Experiment gives TiAl3 (D0_22, I4/mmm) a density of 3.369 g/cm³.
Q: What does DFT-r2SCAN give for D023 titanium trialuminide?
A: The density ρ is 3.44 g/cm³, the energy relative to the most stable decomposition products is -69 meV/atom, the energy of cohesion is 4.31 eV atom⁻¹ and the density of states at the Fermi level is 0.32 per eV per atom.

Task: estimate the DFT-r2SCAN result for ThCoIrSi2 (P4/nmm).
Answer: largest atom-resolved magnetic moment 0.88 Bohr magnetons, net magnetization 0.00 T, modulus of the electron spin polarization P(EF) 0.0 % and magnetic energy difference ΔE = E_other − EFM (lowest-energy other order) -6 meV per magnetic atom

Task: estimate the DFT-PBE result for Mo₇P (Pm3̄).
Answer: heat of formation 0.0 eV atom⁻¹

Task: estimate the r2SCAN+rVV10 result for PoTeSe (R3m).
Answer: density ρ 6.99 g/cm³, energy relative to the most stable decomposition products -31 meV/atom and energy of cohesion 2.62 eV atom⁻¹

Q: What does DFT-r2SCAN give for Pm₂Pd₆B (P4/mmm)?
A: The density ρ is 10.26 g/cm³, the energy relative to the most stable decomposition products is 18 meV/atom and the density of states at the Fermi level is 0.43 per eV per atom.

Q: What does DFT-HSE06 give for Cd₂OS (Pmn2₁)?
A: The heat of formation is -0.8 eV atom⁻¹.

Q: What does DFT-r2SCAN give for Tl-1201 (TlSr₂CuO₅) (P4/mmm)?
A: The magnetic moment per atom is 0.0 μB/atom.

Task: estimate the r2SCAN+U result for ZnFeCrO₄ (Imma).
Answer: largest atom-resolved magnetic moment 4.00 Bohr magnetons, net magnetization 0.32 T and magnetic energy difference ΔE = E_other − EFM (lowest-energy other order) -39 meV per magnetic atom

Task: estimate the DFT-r2SCAN result for SrCaF₄ (I4₁/amd).
Answer: volume 15 Å3/atom

As measured, CsPbCl3 (Pnma) has a density of 4.24 g/cm³ (orthorhombic, 298 K).
Task: estimate the DFT-PBE result for orthorhombic CsPbCl3 (Pnma).
Answer: density ρ 4.17 g/cm³, energy relative to the most stable decomposition products 12 meV/atom and energy of cohesion 3.16 eV atom⁻¹

Task: estimate the DFT-HSE06 result for Ba₃Ag₃Bi₂Sb (P3m1).
Answer: heat of formation -0.8 eV atom⁻¹

Task: estimate the DFT-r2SCAN result for La2Ni14Si3 (R32).
Answer: calculated bandgap energy 0.0 eV

Q: What does r2SCAN+U give for CoWF₆ (R3̄)?
A: The density ρ is 5.59 g/cm³ and the energy relative to the most stable decomposition products is -44 meV/atom.

Task: estimate the DFT-r2SCAN result for KMo₃S₃ (P6₃/m).
Answer: magnetic moment per atom 0.0 μB/atom

Q: What does DFT-PBE give for LiVCl₃ (Cmcm)?
A: The largest atom-resolved magnetic moment is 2.21 Bohr magnetons, the net magnetization is 0.00 T and the magnetic energy difference ΔE = E_other − EFM (lowest-energy other order) is -222.1 meV per magnetic atom.

Q: What does r2SCAN+U give for Rb₂K₂V₄O₁₁ (C2) (remark: the magnetic order is undecided)?
A: The largest atom-resolved magnetic moment is 0.71 Bohr magnetons, the net magnetization is 0.07 T and the magnetic energy difference ΔE = E_other − EFM (lowest-energy other order) is 0.0 meV per magnetic atom.